Computed values

Formula	System	Method	Remark	Result
amorphous TiO2 with 4.1 OH/nm²	reaction [C5H6N]* + Ru(tmm)(CO)3 → [C5H6N]Ru(tmm)(CO)2* + CO (Ru(tmm)(CO)3 = tricarbonyl(trimethylenemethane)ruthenium) at a full inhibitor layer of pyridine (bound by pyridine + H* → C5H6N*; 1.4 per nm²), less one molecule per cell,, in-plane cell area 1.46 nm², pressure of the gas 10 Pa	transition-state theory on optB88-vdW//r2SCAN+rVV10	not checked against measurements; a product has no bond to the surface, and might desorb; an unconfirmed saddle; one patch of a glass that a learned potential made; with estimated vibrations	log10 of the net rate per site in s⁻¹, ignoring competing reactions (150 °C) -15.8; log10 of the net rate per site in s⁻¹, ignoring competing reactions (250 °C) -13.0; log10 of the net rate per site in s⁻¹, ignoring competing reactions (350 °C) -11.1
H/AlN(0001)	reaction SiH4(g) + H* → SiH3* + H2(g) (exchange with a surface group; the molecule's H atom bonds to the surface group's H atom, and the rest of the molecule stays on the surface) at a surface Al atom, 3/4 ML H, 1.00 nm² supercell	r2SCAN+rVV10	-	zero-point correction to the activation barrier (from the adsorbed state) -0.05 eV; zero-point correction to the transition-state energy (relative to the separated reactants) 0.00 eV; zero-point correction to the adsorption energy before reaction 0.05 eV; zero-point correction to the reaction energy (from the separated reactants to the separated products) -0.08 eV
amorphous Al2O3 with 7.2 OH/nm²	reaction [C4H7O2]* + MoCl5 → Cl* + [C4H7O2]MoCl4* at a full inhibitor layer of butanoic acid (bound by nPrCOOH + OH* → C4H7O2* + H2O; 4.5 per nm²), less one molecule per cell,, supercell area of 1.11 nm²	optB88-vdW//r2SCAN+rVV10	not checked against measurements; an unconfirmed saddle; one patch of a glass that a learned potential made; the reference layer relaxed to a lower form; the slab has a lower form	transition-state energy (relative to the separated reactants) 0.24 eV; activation barrier (from the adsorbed state) 1.80 eV
Al(MeCp)I2 adsorbed on Al/Sc-terminated Al3Sc(111)	-	r2SCAN+rVV10//rev-vdW-DF2	the same calculation in rev-vdW-DF2 missed its lab check on binding energies	harmonic free energy of adsorption at 10 Pa (200 °C) -1.05 eV; harmonic free energy of adsorption at 10 Pa (300 °C) -0.77 eV; harmonic free energy of adsorption at 10 Pa (400 °C) -0.50 eV